First-principles data

Q: What does SevenNet-0+D3(BJ) (machine-learned potential) give for F substituting for O (next to 1 Si) in sillimanite (Al2SiO5) [Pnma] (1 in 20)?
A: The substitution energy is 1.94 eV.

Q: What does r2SCAN give for Bi_Sn (next to 3 S and 3 Se) in rhombohedral Sn4S5Se3 [No. 160] (1 in every 8 substituted)?
A: The substitution energy is 1.17 eV.

Task: estimate the LDA result for Zn_Ni (site 2 of 2) in monoclinic RuCoNi2Si8 [No. 10] (1 in every 4 substituted) (remark: doubtful: it includes the strain energy of another functional's geometry).
Answer: substitution energy 2.73 eV

Q: What does PBE+D3 give for Cd_Au (site 1 of 3) in monoclinic Au5CuSn6 [No. 12] (1 in every 15 substituted) (remark: doubtful: it includes the strain energy of another functional's geometry)?
A: The substitution energy is 0.37 eV.

Task: estimate the PBE+D3(BJ) result for Bi_Ta in trigonal TaSnSe4 [No. 164] (1 in every 4 substituted).
Answer: substitution energy 1.32 eV

Q: What does LDA give for Sb_Sn (site 3 of 3) in monoclinic Sn3PtSe8 [No. 10] (1 in every 6 substituted) (remark: doubtful: it includes the strain energy of another functional's geometry)?
A: The substitution energy is 0.72 eV.

Q: What does r2SCAN give for Si_P in tetragonal Al4PAs2Sb [No. 111] (1 in every 8 substituted) (remark: doubtful)?
A: The substitution energy is 2.44 eV.

Q: What does rev-vdW-DF2 give for Ga_Si in orthorhombic HfPdSi [No. 62] (1 in every 8 substituted) (remark: doubtful: it includes the strain energy of another functional's geometry)?
A: The substitution energy is 0.70 eV.

Task: estimate the PET-OMAD-S (machine-learned potential) result for P substituting for C in MgCNi3 [Pm-3m] (1 in 8).
Answer: substitution energy -0.54 eV

Q: What does LDA give for Cl_O in tetragonal CuO (copper monoxide) [No. 131] (1 in every 16 substituted) (remark: doubtful)?
A: The substitution energy is 2.06 eV.

Q: What does PBEsol give for Al_Si in hexagonal Ge3Si3N8 [No. 174] (1 in every 6 substituted)?
A: The substitution energy is 1.47 eV.

Q: What does WC give for Zr_Hf (site 5 of 5) in orthorhombic Hf7TiC4N4 [No. 25] (1 in every 14 substituted) (remark: doubtful: it includes the strain energy of another functional's geometry)?
A: The substitution energy is 0.12 eV.